Simulation summary

According to r2SCAN, shear displacement of 1/6[-1-12] across the (111) slip plane in ZrC (zirconium carbide) (Fm-3m, No. 225) (remark: not checked against measurements) has a greatest restoring stress (relaxed only along the normal) of 24.09 GPa and a fault energy after the whole slip (relaxed only along the normal) of 2759 mJ/m².
At the r2SCAN level, slip by 1/6[11-2] on (111) in TiAl (P4/mmm) (under 3% tensile strain along the plane's normal, counting the work against that constant stress) (remark: not checked against measurements) shows a greatest restoring stress (relaxed only along the normal) of 4.15 GPa.
According to r2SCAN, shear displacement of 1/6[11-2] across the (111) slip plane in Pt-Ti compound Pt$_3$Ti (Pm-3m, No. 221) (interplanar spacing 2.26 Å at the slip plane) (remark: not checked against measurements; this method probably overstates the magnetism) has a greatest restoring stress (relaxed only along the normal) of 7.39 GPa and a fault energy after the whole slip (relaxed only along the normal) of 610 mJ/m².
According to r2SCAN, shear displacement of 1/2[11-1] across the (112) slip plane in Ir-Al compound IrAl (Pm-3m, No. 221) (remark: not checked against measurements) has a greatest restoring stress (relaxed only along the normal) of 14.88 GPa and a fault energy after the whole slip (relaxed only along the normal) of 1685 mJ/m².